Calculated properties

[Boltzmann transport with scattering in proportion to the density of states (r²SCAN's bands fitted to HSE06's, with spin-orbit coupling)] hexagonal lead monotelluride [P6₃/mmc], temperature: 600, bands: hse06: S (undoped, T = 600 K, τ⁻¹ ∝ DOS) = -30 uV/K